Computed values

tetragonal SnPd6Fe (space group P4/mmm, #123); r2SCAN with spin–orbit coupling; local orbital moment on Fe for spin quantisation along the c axis 0.062 μB; m_orb(Fe) for M ∥ a 0.062 μB
rhombohedral Co9ZrSc2 (space group R-3m, #166); r2SCAN with spin–orbit coupling; local orbital moment on Sc for spin quantisation along the c axis -0.021 μB; local orbital moment on Zr for spin quantisation along the c axis -0.028 μB; m_orb(Sc) for M ∥ a -0.015 μB
Mn2Si2O7 (space group C2/m); r2SCAN with spin–orbit coupling; orbital moment of Mn with magnetisation in the [0.69 0 1] direction -0.003 μB
orthorhombic CrNbP (space group Pnma, #62); r2SCAN with spin–orbit coupling; orbital magnetic moment of chromium with spins along the b axis 0.010 μB; m_orb(Cr) for M ∥ a 0.009 μB